r2SCAN run on Co3 Nb5 Ni3 Ti1 in Imm2, No. 44 finished: mean interatomic distance between nickel and its 13 nearest neighbouring atoms = 2.742 Å
r2SCAN+SOC run on Pd1 Ta1 in P4/mmm, No. 123 finished: formation energy per atom = -0.27 eV atom⁻¹
PBEsol run on Ge7C in P-43m finished: K0 = 84 GPa
HSE06 run on Co2WSi2 in I4/mmm finished: density of states within about 0.2 eV of the Fermi energy = 0.366 states/eV per atom
PBEsol run on Bi3 Se3 Te1 in P21/m, No. 11 finished: K0 = 37 GPa
r2SCAN run on Rh1 Ru1 Zr4(101) slab in P4/mmm, No. 123, 12.5 Å thick film finished: density of states within about 0.2 eV of the Fermi energy = 0.824 states/eV per atom
HSE06 run on Cd1 Pb3 Sn2 Te6 in Pm, No. 6, neutral Sn monovacancy (site 2 of 2), 24-atom simulation cell finished: density of states within about 0.4 eV of the Fermi energy = 0.169 states/eV per atom
PBEsol run on Ta3B4 in Immm, In substituting for Ta (7-fold site), 1 in 15 finished: density of states within about 0.4 eV of the Fermi energy = 0.246 states/eV per atom
PBEsol run on Ge1 Mn2 in P63/mmc, No. 194, Ag substitutional on Mn (11-fold site), 8.33% Ag-doped finished: density of states within about 0.4 eV of the Fermi energy = 0.868 states/eV per atom, spin polarization near EF = -8.71 %, net spin magnetization integrated over the cell = 21.69 μ_B, maximum local spin moment = 2.051 μ_B
r2SCAN run on Ba2 Ir1 O6 Sc1 in Fm-3m, No. 225, Br substitutional on O, 1 out of 18 finished: average of the 2 shortest interatomic distances from the doping site = 2.400 Å, relative change in volume per atom = 5.870 %
MACE-MPA-0 (machine-learned potential) run on Nb1 Rh8(001) slab in I4/mmm, No. 139, 5.7 Å thick film finished: γ_surf = 2.40 J/m2
LDA run on ilmenite-type ZnTiO3, vanadium substitutional on Zn, 7.14% V-doped finished: calculated maximum gap around the Fermi energy = 2.422 eV, calculated energy of the lowest unoccupied state relative to the highest occupied state = 0.532 eV [observed: undoped ZnTiO3 (R-3): band gap = 3.1 eV]